DFT results

Compound & Symmetry & Case & Theory & Remark & ΔEf [eV per atom] \\
\hline
PtAgBi2 & P-3m1 & - & DFT-LDA & doubtful: it includes the strain energy of another functional's geometry & -0.13 \\
PtHfSe3Te & Cm, no. 8 & 2D sheet, number of layers: 1 & rVV10 & - & -0.57 \\
Ba2Ge6Te7Se & Cm & - & PET-OMat-S (machine-learned potential) & - & -0.48 \\
Nb3TaC2N2 & P-6m2, no. 187 & - & mBEEF & doubtful: it includes the strain energy of another functional's geometry & -0.84 \\
CaYCuTe3 & P21/m & - & PET-OMAD-S+D3(BJ) (machine-learned potential) & - & -1.15 \\
Cs3K3As2 & R-3m & - & r2SCAN-L & doubtful: it includes the strain energy of another functional's geometry & -0.25 \\
Co2Fe2Mn3 & R-3m, no. 166 & - & DFT (PBEsol) & - & 0.03 \\
ZnIrBa2O6 & Fm-3m, no. 225 & - & HSE06 hybrid DFT & not the ground state & -1.78 \\